Computed values

compound, space group, system, functional, E_strain at shear strain γ = 1.4% [meV/atom], E_strain at shear strain γ = 3.5% [meV/atom], E_strain at shear strain γ = 7% [meV/atom], E_strain at shear strain γ = 10.5% [meV/atom], E_strain at shear strain γ = 14% [meV/atom], E_strain at shear strain γ = 17.5% [meV/atom]
elemental silicon (Si), "Fd-3m, cubic", "ordered substitutional alloy with Ga occupying 1/16 of the Si sites, F-43m Si15Ga cell, zero net charge, (111)[11-2] shear deformation with all other strains free to relax", r²SCAN, 0.5, 3.2, 12.8, 29.2, 51.9, 80.3